Simulation summary

Ag9BaPd3 [C2/m] by DFT (r2SCAN) -> barium 5d density of states at the Fermi energy per eV per barium atom 0.37, palladium 4d density of states at the Fermi energy per eV per palladium atom 0.24, silver 4d density of states at the Fermi energy per eV per silver atom 0.039
Rh2SbSr5 [I4/mcm] by DFT (r2SCAN) -> strontium 4d density of states at the Fermi energy per eV per strontium atom 0.32, rhodium 4d density of states at the Fermi energy per eV per rhodium atom 0.24, antimony 5s density of states at the Fermi energy per eV per antimony atom 0.033, antimony 5p density of states at the Fermi energy per eV per antimony atom 0.22